DFT results

Compound; Space group; Case; Method; Remark; Result; measured
tricalcium dinitride; P-3m1, No. 164; -; HSE; -; calculated band gap 2.83 eV; Ca3N2 (α, anti-bixbyite, Ia-3): band gap 1.55 eV
Fe4Ni5; C2/m; -; r²SCAN; -; bulk modulus 195 GPa; -
TaMoN2; C2/m; -; r²SCAN; -; volume 11.7 Å³ per atom; -
GeNb₄S₄; I4/mcm, No. 140; -; r²SCAN; -; energy of formation -0.91 eV per atom; -
InAs2O6; P63; start: r²SCAN; GW (G₀W₀@r2SCAN); -; calculated band gap 5.21 eV; -
zinc metaarsenite; P4₂/mbc, No. 135; -; HSE; -; "calculated least direct gap 4.26 eV; calculated band gap with spin-orbit coupling 4.18 eV; density 4.56 g/cm³; energy above competing phases 45 meV/atom"; ZnAs2O4 (leiteite, P21/c): density 4.62 g/cm³ (single crystal)
Ho₂ScNi₂(0001) surface; R-3, No. 148; NSP calculation; r²SCAN; -; surface energy 1.23 J/m²; -
Hg₂ScIn₃Sn₂S₁₂; C2/m, No. 12; -; r2SCAN+rVV10; -; net moment 0.00 μB per atom; -
B2 MgAg; Pm-3m; (110) surface; r²SCAN; -; surface energy 0.95 J/m²; -
Li₂SiSe₃; Cmc2₁, No. 36; -; r2SCAN+rVV10; -; "density 3.41 g/cm³; energy above competing phases 5 meV/atom; cohesive energy 3.69 eV/atom"; -
Er5Pd2Cu2; I4/mmm; interstitial H; r²SCAN; 4f moments left out; change of the cell's net moment with one H atom added 0.00 μB; -
WMo₂Se₆(001) surface; Cmcm, No. 63; -; r²SCAN; -; ionization potential 5.40 eV; -